crystal; symmetry; functional; result
La4Ir2Se; R-3m; r2SCAN+rVV10; interband ε_2 averaged over 800–2500 nm 32
Eu2PuMoO6; C2/m; r2SCAN+U; "europium site moment 6.43 Bohr magnetons; plutonium site moment 3.63 Bohr magnetons; molybdenum site moment 1.62 Bohr magnetons"
Hf4Fe3Al16; P4/mmm; r2SCAN meta-GGA; calculated energy band gap 0.0 eV
Co3NiPt4; I4/mmm; r2SCAN meta-GGA; "3d orbital population per Co atom (occupied states) 7.6; Co 3d-band center vs. E_F (occupied states) -2.69 eV; 3d orbital population per Ni atom (occupied states) 8.7; Ni 3d-band center vs. E_F (occupied states) -2.06 eV; 5d orbital population per Pt atom (occupied states) 9.0; Pt 5d-band center vs. E_F (occupied states) -3.78 eV"
Gd6IrO12; R-3; r2SCAN meta-GGA; "hole effective mass in the ab plane 3.7 m_e; hole effective mass along c 10 m_e"
Sr2Au4SnSb3; P-4m2; r2SCAN+rVV10; DOS at E_F with SOC 0.35 per eV per atom
Ba6CuAg2; P2_1/c; r2SCAN meta-GGA; enthalpy of formation -0.1 eV atom⁻¹
CrRh5Pd2; I4/mmm; r2SCAN meta-GGA; magnetic moment 0.1 μB per atom
Nb4CoAs; P4/mcc; r2SCAN meta-GGA; "average Bader volume of Nb 16.3 Å3; average Bader volume of Co 14.5 Å3; average Bader volume of As 18.2 Å3"
Cr2UO6; P-31m; r2SCAN+U; Cr-projected spin moment magnitude from a calculation with spin-orbit coupling 2.36 Bohr magnetons
Rb3Pb2MnF9; P-3m1; r2SCAN+U; atomic volume 19 A^3/atom
MnAsSe; Pmn2_1; HSE06 hybrid DFT; calculated energy band gap 0.0 eV
Ba5Pt2Ge; I4/mcm; r2SCAN meta-GGA; enthalpy of formation -0.7 eV atom⁻¹
ScZr2NiAu2Al3; Amm2; r2SCAN meta-GGA; g(E_F) 0.53 per eV per atom
AsSO5; P-1; HSE06 hybrid DFT; calculated energy band gap 3.0 eV
MgW4Ir5; P4/mmm; r2SCAN meta-GGA; "L* (CIELAB colour) 81; CIE a* -1; b* (CIELAB color) 1; CIELAB chroma C* 1"
C22H26O4; P-1; r2SCAN+rVV10; "electron mass 9° off the a-axis 1.2 m_e; electron effective mass at 12° from [1−10] 7.5 m_e"
YCu2GaAl; Imm2; r2SCAN meta-GGA; "4d orbital population per Y atom (occupied states) 2.1; Y 4d-band center vs. E_F (occupied states) -2.20 eV; 3d orbital population per Cu atom (occupied states) 9.7; Cu 3d-band center vs. E_F (occupied states) -3.22 eV; 4s orbital population per Ga atom (occupied states) 1.1; Ga 4s-band center vs. E_F (occupied states) -6.84 eV"
LaIrSn5; P4/mmm; r2SCAN meta-GGA; enthalpy of formation -0.4 eV atom⁻¹
HfRuPt2; P4/mmm; r2SCAN meta-GGA; "5d orbital population per Hf atom (occupied states) 3.0; Hf 5d-band center vs. E_F (occupied states) -3.27 eV; 4d orbital population per Ru atom (occupied states) 7.4; Ru 4d-band center vs. E_F (occupied states) -2.12 eV; 5d orbital population per Pt atom (occupied states) 8.8; Pt 5d-band center vs. E_F (occupied states) -3.96 eV"
Rb2TaCl6; I4/mmm; r2SCAN+rVV10; "electron eff. mass (ab plane) 2.3 m_e; conduction-band effective mass along c 1.3 m_e"
Cs4TlMn3Br12; Im-3m; HSE06 hybrid DFT; "largest sphere-integrated Mn moment magnitude 4.44 Bohr magnetons; largest sphere-integrated Tl moment magnitude 0.21 Bohr magnetons"
KNa3Zr2Se6; C2/m; r2SCAN with spin–orbit coupling; "VB split-off energy 0.38 eV; spin-splitting energy ΔE (VB) 0.00 meV; k-linear spin-splitting coefficient of the valence band 0.00 eV Å; spin splitting of the conduction band 0.00 meV; spin-splitting parameter α of the conduction band 0.00 eV Å"
Ti6MnGe2; P-62m; r2SCAN meta-GGA; "4p orbital population per Ge atom (occupied states) 3.3; Ge 4p-band center vs. E_F (occupied states) -2.90 eV"